ScV3Ru4 [P4/mmm] | MACE-MPA-0 (machine-learned potential) | bulk modulus 226 GPa
In5P2As2Sb [Cm] | GGA-PBEsol | bulk modulus 56 GPa
LiHfSc2 [P4/mmm] | MACE-MPA-0 (machine-learned potential) | bulk modulus 40 GPa
Au2CuLa4Ge [Pmm2] | GGA-PBEsol | bulk modulus 65 GPa
ZnRb2O2 [Ibam] | GGA-PBEsol | bulk modulus 41 GPa
YTlSSe [P-6m2] | PET-MAD-S 1.6 (machine-learned potential) | bulk modulus 42 GPa
Ca2Ge3O8 [C2/m] | rigid-ion Morse (force field) | bulk modulus 149 GPa
IrSnSe4 [C2/m] | rVV10 | bulk modulus 46 GPa
VTa4CN4 [P3m1] | GGA-PBEsol | bulk modulus 344 GPa
ordered Ca0.25Sr0.75S [P4/mmm] | PET-OMat-S (machine-learned potential) | bulk modulus 50 GPa
CuPt2Nb [Pmmm] | PET-OMat-S (machine-learned potential) | bulk modulus 223 GPa
Ga2AgCaGe [I4mm] | GGA-PBEsol | bulk modulus 66 GPa
Ca2CdSi [Fm-3m] | GGA-PBEsol | bulk modulus 44 GPa
ZnCdGa4O8 [C2/m] | MACE-MPA-0 (machine-learned potential) | bulk modulus 169 GPa
CaGeO2S [P4mm] | MACE-MPA-0 (machine-learned potential) | bulk modulus 93 GPa
Pd3Sr2Ge [R-3m] | r²SCAN | bulk modulus 84 GPa
AlAuHf [P63/mmc] | PET-OMat-S (machine-learned potential) | bulk modulus 122 GPa
Ga6PAs5 [P3m1] | GGA-PBEsol | bulk modulus 72 GPa
MgRh5 [P-62m] | HSE | bulk modulus 220 GPa
Al2InYN4 [I-4] | GGA-PBEsol | bulk modulus 157 GPa
RbKSe [P42/mmc] | PET-OMAD-S+D3(BJ) (machine-learned potential) | bulk modulus 20 GPa
Bi2OSe2 [Cmc21] | SevenNet-l3i5 (machine-learned potential) | bulk modulus 24 GPa
HfZn3 [P4/mmm] | GGA-PBEsol | bulk modulus 108 GPa
Zn3TiSc2 [Cmmm] | GGA-PBEsol | bulk modulus 95 GPa